HISS run on (11-20)-oriented KMgSbCl6 surface (#149), 10.0 Å slab finished: electron affinity = 3.33 eV
r²SCAN run on La3AlGa4SnO14 (#143) finished: calculated band gap = 4.25 eV
HSE run on magnesium orthovanadate (#64) finished: calculated widest gap near the Fermi level = 5.103 eV, calculated gap between filled and empty levels = 5.103 eV; vs lab value: optical gap 3.85 eV (fundamental absorption boundary, optical absorption)
HSE run on (101)-oriented RuCu2Al3 surface (#123), 14.2 Å slab finished: work function = 4.46 eV